Hf3MoN4 [I4/mmm] | optB88-vdW | density of states within about 0.2 eV of the Fermi level 0.516 states/eV per atom
Ta2Mo3 [I4/mmm], on the lattice of W2Mo3 | LDA | density of states within about 0.2 eV of the Fermi level 0.517 states/eV per atom
NaCl-type mercury sulfide | r²SCAN+rVV10 | density of states within about 0.2 eV of the Fermi level 0.422 states/eV per atom | mean Fermi velocity 5.392 10⁵ m/s
NbMoSi [Fmmm] | LDA | density of states within about 0.2 eV of the Fermi level 0.859 states/eV per atom
HfTa2N [P4/nmm], at 6 GPa | PBEsol | density of states within about 0.2 eV of the Fermi level 0.632 states/eV per atom
Ti2MoAl [Fm-3m] | LDA | density of states within about 0.2 eV of the Fermi level 0.705 states/eV per atom | mean Fermi velocity 3.218 10⁵ m/s
NbMoCuAl5 [Pmm2] | LDA | density of states within about 0.2 eV of the Fermi level 0.334 states/eV per atom
Ir5Pt3 [P4/mmm], cell parameters taken from Ir5Rh3 | r²SCAN+rVV10 | density of states within about 0.2 eV of the Fermi level 1.121 states/eV per atom
Rh2Cu3Al3 [P-62m] | LDA | density of states within about 0.2 eV of the Fermi level 0.294 states/eV per atom
diiron silicide [P-3m1], (0001)-plane biaxial strain: +1% | LDA | density of states within about 0.2 eV of the Fermi level 0.683 states/eV per atom | spin polarisation near the Fermi level 32.44 % | largest spin moment on one atom 2.380 μB | energy relative to the unstrained cell 3.465 meV/atom | mean in-plane stress, positive in tension 5.469 GPa
CuIr3 [Cmmm], uniaxial [100] strain of +2.4%, laterally clamped | r2SCAN | density of states within about 0.2 eV of the Fermi level 1.516 states/eV per atom | mean Fermi velocity 3.178 10⁵ m/s | energy relative to the unstrained cell 11.13 meV/atom | uniaxial stress, positive in tension 10.57 GPa
La5Te [P4/mmm], cell parameters taken from Y5Te | PBEsol | density of states within about 0.2 eV of the Fermi level 1.343 states/eV per atom | Drude plasma energy (mean over directions) 3.976 eV | Drude plasma energy (in the basal plane) 4.141 eV | Drude plasma energy (along c) 3.623 eV | resistivity times mean free path, ρλ (mean over directions) 12.15 10⁻¹⁶ Ω m² | resistivity times mean free path, ρλ (in the basal plane) 11.02 10⁻¹⁶ Ω m²
V4Ni [C2/m], under biaxial strain of +3% in the (001) plane, other dimensions fixed | PBEsol | density of states within about 0.2 eV of the Fermi level 1.129 states/eV per atom | energy relative to the unstrained cell 29.23 meV/atom | mean in-plane stress, positive in tension 11.96 GPa
ScCd2 [P6/mmm] | WC+SOC | density of states within about 0.2 eV of the Fermi level 0.744 states/eV per atom | mean Fermi velocity 4.818 10⁵ m/s
CaLaAuIn [F-43m] | PBEsol | density of states within about 0.2 eV of the Fermi level 0.625 states/eV per atom | mean Fermi velocity 4.919 10⁵ m/s | shear modulus (Hill average) 19.39 GPa | Young's modulus (Hill average) 52.22 GPa | elastic constant C11 71.10 GPa | elastic constant C12 49.59 GPa
Sc2TiRh3 [Cmmm] | rev-vdW-DF2 | density of states within about 0.2 eV of the Fermi level 0.760 states/eV per atom
MgRh2 [Fd-3m] | WC | density of states within about 0.2 eV of the Fermi level 1.070 states/eV per atom
MgZr3 [I4/mmm] | HSE06 (remark: doubtful: the average over energy may be far from the value at the Fermi level itself, and can even change the other way) | density of states within about 0.2 eV of the Fermi level 0.577 states/eV per atom
tetragonal TaNi3, under biaxial strain of -3.6% in the (001) plane, other dimensions fixed | HSE06 | density of states within about 0.2 eV of the Fermi level 0.233 states/eV per atom | mean Fermi velocity 6.724 10⁵ m/s | energy relative to the unstrained cell 59.18 meV/atom | mean in-plane stress, positive in tension -24.08 GPa
HgGeS [P3m1], (0001)-plane biaxial strain: +1.2% | LDA (remark: doubtful: it relaxed to a cell whose proportions differ from the given one's by over 8%) | density of states within about 0.2 eV of the Fermi level 0.162 states/eV per atom | mean Fermi velocity 6.816 10⁵ m/s | energy relative to the unstrained cell 0.683 meV/atom | mean in-plane stress, positive in tension 0.374 GPa
Eu2Fe4AsP3 [Amm2], cell parameters taken from Eu2Pd4AsP3 | HSE06 (remark: doubtful: the cells may be in different spin or electronic states, so their differences needn't come from the stated change) | density of states within about 0.2 eV of the Fermi level 0.128 states/eV per atom | spin polarisation near the Fermi level -4.60 %
Nb3Au2 [I4/mmm], (001)-plane biaxial strain: +1.2% | LDA | density of states within about 0.2 eV of the Fermi level 0.662 states/eV per atom | energy relative to the unstrained cell 4.508 meV/atom | mean in-plane stress, positive in tension 3.649 GPa
Nb4Mn [I4/m], (001)-plane biaxial strain: +1% | r2SCAN | density of states within about 0.2 eV of the Fermi level 0.884 states/eV per atom | energy relative to the unstrained cell 2.862 meV/atom | mean in-plane stress, positive in tension 2.632 GPa
Pd3Zn [Pmmm] | vdW-DF-cx (remark: doubtful: the average over energy may be far from the value at the Fermi level itself, and can even change the other way) | density of states within about 0.2 eV of the Fermi level 0.937 states/eV per atom
L12 PtCu3 | LDA | density of states within about 0.2 eV of the Fermi level 0.493 states/eV per atom | mean Fermi velocity 5.499 10⁵ m/s
RuAg4 [R-3m] | PBEsol | density of states within about 0.2 eV of the Fermi level 0.689 states/eV per atom | spin polarisation near the Fermi level 3.08 % | shear modulus (Hill average) 50.18 GPa | Young's modulus (Hill average) 135.4 GPa | elastic constant C11 255.4 GPa | elastic constant C12 125.1 GPa
TaNbMn2 [P4/mmm], on the lattice of HfNbMn2 | LDA | density of states within about 0.2 eV of the Fermi level 0.337 states/eV per atom
AlAgZn [P-6m2] | WC | density of states within about 0.2 eV of the Fermi level 0.397 states/eV per atom
copper iron selenide [P-4m2], cell parameters taken from MnFeSe2 | LDA+SOC | density of states within about 0.2 eV of the Fermi level 0.772 states/eV per atom | largest spin moment on one atom 2.164 μB | largest orbital moment on one atom, in size 0.072 μB
ZrTaNb [P3m1] | LDA (VWN) | density of states within about 0.2 eV of the Fermi level 1.398 states/eV per atom | mean Fermi velocity 2.882 10⁵ m/s
Sc2Cu2GeSn [P3m1] | PBEsol | density of states within about 0.2 eV of the Fermi level 0.200 states/eV per atom | shear modulus (Hill average) 66.76 GPa | Young's modulus (Hill average) 164.9 GPa | elastic constant C11 202.6 GPa | elastic constant C12 83.13 GPa | elastic constant C13 53.30 GPa
TaNiGa [P-62m] | SCAN | density of states within about 0.2 eV of the Fermi level 0.409 states/eV per atom